Calculated properties

We ran BEEF-vdW on rev-vdW-DF2 geometries on an ordered monolayer of the aminosilane C10H16F9NSi (O-H* + R-SiMe2(NMe2) → O-SiMe2R* + HNMe2, R = 1H,1H,2H,2H-perfluorohexyl) on hydroxyl-terminated α-Al2O3(0001) (bridging OH, 15.3 nm⁻²) (remark: not checked against measurements; a small difference, which magnifies errors) and found that its ΔE per added molecule (2.04 → 2.56 molecules/nm², ΔE < 0 favorable) is -0.1 eV and its ΔE per added molecule (2.56 → 3.41 molecules/nm², ΔE < 0 favorable) is 5.7 eV.

When Si_P-doped InAlP2 (P-4m2) at 6.25% site fraction, 1.4×10²¹ Si/cm³ (chemically ordered alloy, periodic neutral impurities, r2SCAN lattice of the undoped host, spin-orbit coupling neglected) is calculated with TASK on r2SCAN geometries (remark: not checked against measurements; the band edge that is followed isn't the host's outermost in this method), the computed host Eg without dopants is 2.574 eV.

We ran PBE0-D3(BJ)//ωB97X-D3(BJ) on gaseous RhBrCl2 (remark: a ground state's spin is unsure) and found that its S–T gap (E_triplet − E_singlet) is -13.8 kJ mol⁻¹ and its energy of the quintet relative to the singlet is 10.4 kJ/mol.

We ran r²SCAN on a free-standing 0.21 nm thick (110) film of OsAl in Pm-3m (1 atom thick, at 300 K, current in the [1-10] direction) (remark: not checked against measurements; the relaxation wasn't fully converged; magnetic here, unlike the bulk, perhaps spuriously) and found that its Sharvin conductance per unit width is 4.16 G₀/nm, its ballistic conductance per unit cross-sectional area is 1.52 ×10¹⁵ S/m², its area-normalized ballistic conductance relative to bulk is 1.12, its conductivity normalised by its bulk value at the same constant τ is 1.56 and its relative contribution of the majority spin channel to the total ballistic conductance is 47 %.

We ran r2SCAN ΔSCF on r2SCAN+rVV10 geometries on a C atom (bonded to 3 H and N; one of 6 alike) of intact adsorbed HfCp(NMe2)3 on adsorbate-free Al(111) (coverage = 0.91/nm2) (remark: not checked against measurements) and found that its initial-state part of the C 1s shift (relative to C bonded to 3 H and N in gaseous HfCp(NMe2)3, after adding the adsorbate-free surface's work function) is 1.55 eV.

When gaseous RuH2Cl2 (name: dichlorodihydridoruthenium) is calculated with binary-encounter-Bethe (BEB) theory on G0W0 levels//ωB97X-D3(BJ) (remark: not checked against measurements), the total electron-impact ionization cross section Q_ion(100 eV) is 12.8 Å², the total electron-impact ionization cross section Q_ion(200 eV) is 10.1 Å², the total electron-impact ionization cross section Q_ion(500 eV) is 5.92 Å² and the total electron-impact ionization cross section Q_ion(1000 eV) is 3.58 Å².

When perovskite-type BaTiO3 in which yttrium replaces 3 of the barium atoms and aluminum replaces 3 of the titanium atoms in 8 formula units (one SQS supercell relaxed to zero stress, P1 symmetry, pseudocubic a ≤ b ≤ c) is calculated with DFT-LDA (remark: not checked against measurements), the unit cell parameter a is 3.838 angstrom, the cell length b is 3.851 angstrom, the lattice parameter c is 3.863 angstrom and the formula unit volume Vfu is 57.11 Å^3.

We ran HSE on V_O near the SiO2/polar-face 4H-SiC interface (model 3) (5.6 Å into the amorphous SiO2 from interface 1, the Si face, (0001), of 4H-SiC against SiO2, total charge 0, reaction: Si-Si + H2 → Si-H + H-Si) (remark: one path at one site in one model; may include a change elsewhere in the stack; not checked against measurements) and found that its forward barrier height is 1.91 eV, its reverse activation energy is 3.41 eV and its EFS − EIS is -1.49 eV.

When a boron vacancy defect (VB) in zincblende BN (net magnetization 2 μB (q = +1), 3 μB (q = 0), metastable geometry for q = +1) is calculated with HISS + one-dimensional multiphonon theory with HSE06 coupling (remark: may be a broken-symmetry spin state; such values missed their lab check badly, and real capture can be far faster), the direct multiphonon-emission cross section for valence-band hole capture at 300 K, q = 0 is 1.6e-15 cm².

When the elementary step Rh(MeNC(Me)NMe)(CO)2* → Rh(CH3NC(CH3)NCH2)(CO)2* + H* on an Al-precovered (11.4 nm⁻²) Rh(111) slab (1.57 nm² cell, Me-amd: N,N'-dimethylacetamidinate) is calculated with rev-vdW-DF2 (remark: the layer has a lower arrangement that the search missed; the surface itself rearranges; the search may have missed a lower arrangement of the layer), the breaking C-H bond distance at the TS is 1.67 angstrom, the magnitude of the imaginary vibrational wavenumber at the saddle point, slab kept rigid is 592 cm-1, the net Bader charge of the adsorbate at the transition state is -3.28 e and the zero-point energy correction to the forward activation energy is -0.15 eV.

When layered hexagonal (held flat) Zn0.67Mg0.33O with In on 12.5% of the cation sites and compensating vacancies on 6.25% of the cation sites (stress-free, one quasi-random Zn23Mg16In6O48 cell) is calculated with r2SCAN+rVV10, the Bader charge of Zn (average) is 1.30 e, the Bader charge of Mg (average) is 1.74 e, the Bader charge of In (average) is 1.87 e and the Bader charge of O (average) is -1.44 e.

When La on Hf's site next to Lu on Hf's site in monoclinic HfO2 in P21/c (charge -1, spin 1/2, about C1 symmetry, nucleus: O with 1 O at 2.13 Å, 3 Hf at 2.19 to 2.21 Å and 1 Lu at 2.47 Å, 2.13 Å from the atom with the most spin) is calculated with PBEsol on HSE06 geometries (remark: this charge is never the stable one), the isotropic ¹⁷O hyperfine constant A_iso is -50.7 MHz, the ¹⁷O dipolar hyperfine coupling T (A∥ = a_iso + 2T) is -56.3 MHz, the quadrupolar coupling constant χ of oxygen-17 is -5.01 MHz and the integrated spin magnetization in the atom's Voronoi volume is 0.357 electrons.

When Co on C's site in 3C-SiC in F-43m (charge +2, 1 unpaired electron, Co relaxed off the site, like an interstitial beside a vacancy, no free-carrier scattering, 1e20 defects/cm³) is calculated with r2SCAN + T-matrix and Boltzmann transport (remark: this method missed its lab check on dopants that give free carriers; the defect's scattering is probably a little low; leaves out scattering by the defect's spin or reorientation; rough, as a distortion around the defect is nearly unstable), the mean phonon scattering rate at 2 THz due solely to defect-induced IFC changes is 2.4 ns⁻¹, the mean phonon scattering rate at 3 THz due solely to defect-induced IFC changes is 58 ns⁻¹, the mean phonon scattering rate at 4 THz due solely to defect-induced IFC changes is 190 ns⁻¹, the mean phonon scattering rate at 6 THz due solely to defect-induced IFC changes is 130 ns⁻¹, the mean phonon scattering rate at 8 THz due solely to defect-induced IFC changes is 150 ns⁻¹ and the mean phonon scattering rate at 12 THz due solely to defect-induced IFC changes is 130 ns⁻¹.

When boron substituting for silicon with added hydrogen close to the interface between Si3N4 and Si(001) (9.3 Å from interface 1 on the Si side) is calculated with HSE (remark: one site in one model; one charge is only metastable; this method missed its lab check), the E(0/-1) − EV, with EV of Si is 1.28 eV.

When a 5-atom Mn cluster on Ta(110) (unreacted with the surface) is calculated with RPBE (remark: the same calculation in r2SCAN+rVV10 missed its lab check; its magnetic state differs between methods), the ΔE(upright or heaped − flat-lying) is 1.00 eV.

When a vacancy–beryllium defect pair (VN–BeGa) in wurtzite GaN (charge +1, spin 1/2, about C3v symmetry, nucleus: Ga with 4 N at 1.93 to 1.98 Å, 3.08 Å from the atom with the most spin, mean of 6 alike) is calculated with HSE (remark: this charge is never the stable one; rough, as it's sensitive to the k-mesh; the isotropic part lacks core polarization), the principal value of A(⁶⁹Ga) closest to zero is 22.7 MHz, the ⁶⁹Ga A-tensor eigenvalue of intermediate magnitude is 23.1 MHz and the ⁶⁹Ga principal hyperfine coupling constant (largest in magnitude) is 27.1 MHz.

When the etch step (*Ge)(*GeH)GeF2 + HF(g) + HF(g) → (*GeH)GeF3 + *GeH + HF(g) (HF breaking the Ge-Ge back bond, with a second HF as the proton's relay; once the site has reacted with 1 HF) on Ge(110), with one H on each top Ge atom (1.36 nm² cell) is calculated with HSE06-D3(BJ)//r2SCAN+rVV10 (remark: not checked against measurements), the total adsorption energy of the two co-adsorbed reactants (negative for exothermic adsorption) is -0.84 eV, the ΔE_rxn with reactants and products at infinite separation is -0.44 eV, the E(adsorbed products) − E(separated reactants) is -0.74 eV and the desorption energy E_des of the volatile product is 0.30 eV.

We ran CCSD(T)//ωB97X-D3(BJ) on the gas-phase dissociative ionization e⁻ + Nb(OMe)3 → Nb(OMe)2 + OCH3⁺ (rearranged) + 2 e⁻ (remark: not checked against measurements) and found that its thermochemical reaction threshold ΔE(0 K) is 11.42 eV.

We ran rev-vdW-DF2//r2SCAN+rVV10 on the reaction SiH2Cl2(g) → SiH2Cl* + Cl* (dissociative adsorption; SiH2Cl goes to the P atom and Cl to the Ge atom) at the two atoms of one dimer (bare Ge and bare P) on otherwise H-terminated Ge(001)-(2×1) (2.56 nm² surface cell) (remark: not checked against measurements) and found that its E_ads before reaction (negative = bound) is -0.36 eV and its overall reaction energy, from the separated reactants to the product is -0.38 eV.

We ran r2SCAN+rVV10 on the reaction HF(g) → F(surface) + 1/2 H2(g) on F-covered Si(111) at 19.5 F atoms/nm², starting from the clean (2×2) reconstruction with adatoms and rest atoms (1.53 nm² surface cell) (remark: this method missed its lab check on metals; a rebuilt layer, which a real surface needn't reach) and found that its ΔEr averaged over coverage from 0 to this value is -1.60 eV.

We ran r2SCAN+rVV10 on a surface O atom (bonded to 2 Ta, and to Al of the adsorbate; 1.7 Å below the adsorbate-free surface's top heavy atom) beside the adsorbed product of the step O-H* + AlMe2(OiPr) → O-AlMe(OiPr)* + CH4 on a-Ta2O5 functionalized with OH at 4.7 groups/nm² (coverage = 0.79/nm2) (remark: one small patch, and a learned potential made the glass; the surface is metastable, as it has a lower form; the product may have lower forms) and found that its smallest bond length d(O–Ta) is 2.03 angstrom, its max. O-Ta bond distance is 2.08 angstrom and its O(surface)-Al(adsorbate) bond distance is 1.84 angstrom.

We ran rev-vdW-DF2 on the band of the N-H stretch of weakly hydrogen-bonded NH bonded to two Si (one mode per cell) at the reacting site after the step N-H* + SiCl4 → N-SiCl3* + HCl on NH2/NH-terminated β-Si3N4(0001) (6.0 NH2 nm⁻², 6.0 NH nm⁻²) (cell area 1.5 nm²) (remark: such values missed their lab check in r2SCAN+rVV10; the product may have lower forms) and found that its harmonic frequency ω is 3361 cm-1.

We ran HSE on an O vacancy with added N near the interface of HfO2 on GaN(0001) (0.8 Å into the amorphous HfO2 from interface 1, the Ga face, (0001), of GaN against HfO2) (remark: one site in one model; includes a wider rearrangement of the stack; a lower structure may be missing; not checked against measurements) and found that its ΔE_rxn for passivation at EF = (EC + EV)/2 of GaN (molecular N2 reservoir, negative = exothermic) is 0.21 eV and its passivation energy E_pass (NH3 in, 3/2 H2 out, negative = exothermic) at midgap Fermi level of GaN is 1.32 eV.

We ran r2SCAN on HSE06 geometries on a calcium–calcium defect pair (CaAl–CaAl) in wurtzite AlN in P63mc (charge +1, spin 3/2, about C1 symmetry, nucleus: Al with 4 N at 1.85 to 1.90 Å, 3.54 Å from the atom with the most spin) (remark: the ground state is unsure; the sign means little, as η is near 1) and found that its aluminum-27 nuclear quadrupole coupling eQV_zz/h is 5.67 MHz.